DFT results

HSEsol+SOC gives Ti3TaC2 (R-3m) a density of states within about 0.4 eV of the Fermi level of 0.503 states/eV per atom.